DFT results

With r2SCAN meta-GGA, we obtain for a pair of Mg_Zn and Zn_Mg antisite defects in Mg1 N2 Zn2 (space group P3̄m1) (charge: 0) a swap energy ΔE_swap for two nearby atoms of 0.90 eV.

With r2SCAN+U, we obtain for Gd and Ti on each other's sites in GdTiO3 (space group Pnma) (charge: 0) a swap energy ΔE_swap for two nearby atoms of 2.60 eV.

Calculations on a pair of P_Y and Y_P antisite defects in P5 Y1 (space group P2₁/m) (charge: 0) with r2SCAN meta-GGA (remark: ends as another defect, in which an exchanged atom lies far from the site that it was given) yield a swap energy ΔE_swap for two nearby atoms of 2.85 eV.

Calculations on Ca and Ni on each other's sites in Ca2NiN2 (space group I4/mmm) (charge: 0) with r2SCAN meta-GGA (remark: ends as another defect, in which an exchanged atom lies far from the site that it was given) yield a swap energy ΔE_swap for two nearby atoms of 4.29 eV.

Calculations on a pair of Sn_Zn and Zn_Sn antisite defects in ordered ZnSnAs₁.₅P₀.₅ (space group C2) (charge: 0) with r2SCAN+rVV10 yield a swap energy ΔE_swap for two nearby atoms of 0.68 eV.

With r2SCAN meta-GGA, we obtain for a pair of C_Ta and Ta_C antisite defects in C2 Ta3 (space group R3̄m) (charge: 0) (remark: ends as another defect, in which an exchanged atom lies far from the site that it was given) a swap energy ΔE_swap for two nearby atoms of 12.10 eV.

Calculations on a pair of Cu_P and P_Cu antisite defects in Cu2 P7 (space group C2/m) (charge: 0) with r2SCAN meta-GGA (remark: ends as another defect, in which an exchanged atom lies far from the site that it was given) yield a swap energy ΔE_swap for two nearby atoms of 2.54 eV.

Calculations on Rh and Sc on each other's sites in Sc3Rh5B2 (space group P4/mbm) (charge: 0) with r2SCAN meta-GGA yield a swap energy ΔE_swap for two nearby atoms of 3.26 eV.

Calculations on a pair of Cr_Ge and Ge_Cr antisite defects in Cr1 Ge1 Te3 (space group R3̄) (charge: 0) with r2SCAN+rVV10 yield a swap energy ΔE_swap for two nearby atoms of 1.95 eV.

Calculations on a pair of Pr_Zn and Zn_Pr antisite defects in Pr1 Zn11 (space group I4₁/amd) (charge: 0) with r2SCAN meta-GGA (remark: ends as another defect, in which an exchanged atom lies far from the site that it was given) yield a swap energy ΔE_swap for two nearby atoms of 3.55 eV.

Calculations on Al and Pd on each other's sites in hexagonal YPdAl (space group P-62m) (charge: 0) with r2SCAN meta-GGA yield a swap energy ΔE_swap for two nearby atoms of 0.94 eV.

Calculations on Sn and W on each other's sites in Sn2WO5 (space group P21/c) (charge: 0) with r2SCAN+rVV10 yield a swap energy ΔE_swap for two nearby atoms of 1.95 eV.

Calculations on a pair of Ag_Cr and Cr_Ag antisite defects in Ag1 Cr2 Te4 (space group Fd3̄m) (charge: 0) with r2SCAN+rVV10 yield a swap energy ΔE_swap for two nearby atoms of 1.44 eV.

With r2SCAN meta-GGA, we obtain for a pair of Ca_Nb and Nb_Ca antisite defects in fersmite (CaNb₂O₆) (charge: 0) a swap energy ΔE_swap for two nearby atoms of 2.40 eV.

With r2SCAN meta-GGA, we obtain for Ca and Zr on each other's sites in Ca2ZrO4 (space group Pbam) (charge: 0) a swap energy ΔE_swap for two nearby atoms of 1.19 eV.

With r2SCAN meta-GGA, we obtain for Al and W on each other's sites in WAl4 (space group Cm) (charge: 0) a swap energy ΔE_swap for two nearby atoms of 1.17 eV.

Calculations on a pair of Ba_Sn and Sn_Ba antisite defects in Ba3 Sn5 (space group Cmcm) (charge: 0) with r2SCAN meta-GGA (remark: ends as another defect, in which an exchanged atom lies far from the site that it was given) yield a swap energy ΔE_swap for two nearby atoms of 1.31 eV.

Calculations on a pair of Sc_Y and Y_Sc antisite defects in O6 Sc1 Y3 (space group Ia3̄) (charge: 0) with r2SCAN meta-GGA yield a swap energy ΔE_swap for two nearby atoms of -0.05 eV.

With r2SCAN meta-GGA, we obtain for a pair of Ir_Si and Si_Ir antisite defects in Ba1 Ir2 Si2 (space group P2₁/c) (charge: 0) a swap energy ΔE_swap for two nearby atoms of 3.59 eV.

With r2SCAN meta-GGA, we obtain for a pair of B_Rh and Rh_B antisite defects in B2 C1 Nd1 Rh2 (space group I4/mmm) (charge: 0) a swap energy ΔE_swap for two nearby atoms of 4.11 eV.

With r2SCAN meta-GGA, we obtain for Bi and Nb on each other's sites in BaBiNbO6 (space group P-31c) (charge: 0) a swap energy ΔE_swap for two nearby atoms of -0.49 eV.

Calculations on a pair of Ni_Pt and Pt_Ni antisite defects in Ni1 Pt3 Si4 Y2 (space group P4̄m2) (charge: 0) with r2SCAN meta-GGA yield a swap energy ΔE_swap for two nearby atoms of -0.10 eV.

With r2SCAN meta-GGA, we obtain for a pair of Ba_Sr and Sr_Ba antisite defects in ordered Ba₀.₂₅Sr₀.₇₅O (space group Cmmm) (charge: 0) a swap energy ΔE_swap for two nearby atoms of -0.15 eV.

Calculations on a pair of La_Mg and Mg_La antisite defects in La1 Mg3 (space group Fm3̄m) (charge: 0) with r2SCAN meta-GGA yield a swap energy ΔE_swap for two nearby atoms of 1.62 eV.